Computed values

Cu2CdSiS2Te2 [No. 5], Te-site Br, on 1 of 8 sublattice sites
functional: PET-OMAD-S+D3(BJ) (machine-learned potential)
energy of substitution: -0.05 eV

Co3N [No. 182], Co-site Ge, on 1 of 18 sublattice sites
functional: GGA-PBEsol
energy of substitution: 0.75 eV

Y8CuAs3Te4 [No. 166], Te-site Se (site 1 of 2), on 1 of 8 sublattice sites
functional: BEEF-vdW
energy of substitution: -0.65 eV

Ti4Co7Ge3Si3 [R3m], Cu substituting for Co (12-fold site), 1 in 14
functional: r²SCAN
energy of substitution: 0.91 eV

Bi2Si3O9 [No. 176], Bi-site Ag, on 1 of 4 sublattice sites
functional: MACE-MPA-0 (machine-learned potential)
energy of substitution: 5.40 eV

InTe [Fm-3m], Ca substituting for In, 1 in 16
functional: MS-B86bl
remark: doubtful: it includes the strain energy of another functional's geometry
energy of substitution: -2.29 eV

GeSiO4 [No. 65], O-site S (next to 2 Ge and 1 Si), on 1 of 32 sublattice sites
functional: HSE
energy of substitution: 6.53 eV

TaWS4 [No. 59], Ta-site Nb, on 1 of 4 sublattice sites
functional: SevenNet-l3i5 (machine-learned potential)
remark: doubtful: it includes the strain energy of another functional's geometry
energy of substitution: 0.05 eV

H6AlO4Br [C2/c], Te substituting for Br, 1 in 4
functional: HSE
energy of substitution: 2.97 eV

SrLa2Ag2Al7 [C2/m], In substituting for Ag, 1 in 6
functional: PET-MAD-S 1.6 (machine-learned potential)
energy of substitution: 0.31 eV

Cs5AuAs2 [No. 166], Au-site Cd, on 1 of 4 sublattice sites
functional: r²SCAN
remark: doubtful
energy of substitution: 1.27 eV

KAuBr6 [No. 2], K-site Cs, on 1 of 4 sublattice sites
functional: r²SCAN
energy of substitution: -0.26 eV

PdIn [No. 221], Pd-site Ga, on 1 of 16 sublattice sites
functional: r2SCAN+SOC
remark: doubtful
energy of substitution: 1.92 eV

LiSrP [No. 187], Sr-site Bi, on 1 of 8 sublattice sites
functional: PBEsol+D3(BJ)
remark: doubtful: it includes the strain energy of another functional's geometry
energy of substitution: 2.37 eV

Ba2Sn3S8 [No. 12], S-site Se (site 2 of 3), on 1 of 16 sublattice sites
functional: PBEsol+D3
remark: doubtful: it includes the strain energy of another functional's geometry
energy of substitution: 0.26 eV

WMoSe2Te2 [No. 164], W-site Nb, on 1 of 6 sublattice sites
functional: r²SCAN
remark: doubtful: it includes the strain energy of another functional's geometry
energy of substitution: -1.41 eV

r-TiAl2, Ti-site Co, on 1 of 8 sublattice sites
functional: LDA
remark: doubtful: it includes the strain energy of another functional's geometry
energy of substitution: 1.24 eV

In4Ga4P3As5 [No. 6], As-site Bi (site 3 of 5), on 1 of 10 sublattice sites
functional: HSE
energy of substitution: 1.25 eV

PtCu5 [Cm], Au substituting for Cu (site 5 of 5), 1 in 30
functional: PET-OMat-S (machine-learned potential)
energy of substitution: 0.19 eV

CuHfP2 [No. 129], Cu-site Co, on 1 of 8 sublattice sites
functional: GGA-PBEsol
energy of substitution: -0.84 eV

Ti2Pt2NiCuAl2 [No. 115], Cu-site Zn, on 1 of 4 sublattice sites
functional: r2SCAN+rVV10
remark: doubtful: it includes the strain energy of another functional's geometry
energy of substitution: 0.13 eV

W2B [No. 140], B-site N, on 1 of 8 sublattice sites
functional: SevenNet-0 (machine-learned potential)
energy of substitution: 2.31 eV

YHBrI [No. 187], Y-site Hf (site 2 of 2), on 1 of 8 sublattice sites
functional: HSE06+D3(BJ)
energy of substitution: 3.39 eV

Al4N3P [Cmc21], O substituting for N (site 1 of 2), 1 in 18
functional: rVV10
remark: doubtful: it includes the strain energy of another functional's geometry
energy of substitution: -1.48 eV

Ag6SnSb [No. 123], Sn-site Ga, on 1 of 4 sublattice sites
functional: LDA
remark: doubtful: it includes the strain energy of another functional's geometry
energy of substitution: -0.03 eV

MgY2Rh [P4/mmm], In substituting for Mg, 1 in 8
functional: optPBE-vdW
remark: doubtful: it includes the strain energy of another functional's geometry
energy of substitution: -1.03 eV

Y3Cu8Ga [No. 8], Cu-site Ag (site 2 of 4), on 1 of 24 sublattice sites
functional: GGA-PBEsol
energy of substitution: 0.14 eV

ScTl2BiS4 [No. 10], S-site P (6-fold site), on 1 of 16 sublattice sites
functional: HSE
remark: doubtful: it includes the strain energy of another functional's geometry
energy of substitution: 2.26 eV

YCu3Ga2 [No. 194], Ga-site Ge, on 1 of 12 sublattice sites
functional: SG4
remark: doubtful: it includes the strain energy of another functional's geometry
energy of substitution: -0.28 eV

Ba7In3O2 [No. 10], Ba-site La (site 3 of 4), on 1 of 14 sublattice sites
functional: HSE
energy of substitution: -0.46 eV

1T-TaS2 [No. 164], Ta-site In, on 1 of 9 sublattice sites
functional: GGA-PBEsol
remark: doubtful: it includes the strain energy of another functional's geometry
energy of substitution: 2.97 eV

In6AlSb7 [Cm], Sn substituting for In (site 4 of 6), 1 in 18
functional: MACE-MPA-0 (machine-learned potential)
energy of substitution: 0.54 eV